DFT results

crystal & symmetry & system & theory & remark & result \\
\hline
PtSn4-type IrSn$_{4}$ & - & biaxially strained by -3.6% in the (010) plane, cell otherwise fixed & GGA-PBEsol & - & strain energy E$_{s}$ 43.03 meV/atom; average of the two in-plane principal stresses (tension taken as positive) -9.199 GPa \\
K$_{3}$SbO$_{4}$ & P-43n & - & BLYP+D3 & - & electron band mass 0.49 mₑ \\
Hf$_{5}$ZrMnZn$_{5}$ & Imm2 & - & SevenNet-0 (machine-learned potential) & - & average volume per atom 17.8 A^3/atom \\
Ruddlesden–Popper Sr$_{4}$Cr$_{3}$O$_{10}$ & - & biaxially strained by +1.6% in the (001) plane, cell otherwise fixed & GGA-PBEsol & not the ground state & magnetization M 0.35 μB per atom \\
BaSc$_{2}$FeO$_{6}$ & R-3 & - & r²SCAN & - & density 4.749 g/cc; mean distance to the closest neighbouring atom 2.013 angstrom; cell parameter a 5.742 angstrom; c-axis lattice parameter 13.93 angstrom; average nearest-neighbor distance at the 6-coordinate Ba site 2.693 angstrom \\
LiSr$_{2}$AuO$_{4}$ & P4/mmm & +1% biaxial strain parallel to (001) & TASK & - & direction-averaged hole mass m$_{h}$ (harmonic mean) 1.363 mₑ \\
Rb$_{2}$InBiCl$_{6}$ & Fm-3m & - & evGW0@r2SCAN & - & calculated energy gap 2.53 eV \\
Cd$_{8}$SeTe$_{7}$ & R3m & - & GGA-PBEsol & - & average volume per atom 33.4 A^3/atom \\
NbSe$_{2}$Cl$_{2}$ & - & two-dimensional (2D) nanosheet, +2% in-plane uniaxial strain perpendicular to the shortest lattice vector, other dimensions fixed & GLLB-SC & - & calculated minimum direct band gap 2.115 eV \\
AuSn$_{2}$Sb$_{3}$ & Cm & - & optPBE-vdW & - & N(E) within ~0.4 eV of E$_{F}$ 0.277 states/eV per atom \\
Y$_{3}$Ga$_{3}$In$_{2}$N$_{8}$ & P2/m & - & DD-RSH-CAM & - & calculated minimum direct band gap 2.342 eV \\
CAtN & R3m & - & PET-MAD-S 1.6+D3(BJ) (machine-learned potential) & - & arithmetic mean of the Voigt and Reuss shear moduli 11.73 GPa; Hill Young's modulus E$_{H}$ 29.86 GPa; c$_{11}$ 10.20 GPa; c$_{12}$ 2.78 GPa; c$_{13}$ 5.31 GPa; c$_{33}$ 287.8 GPa \\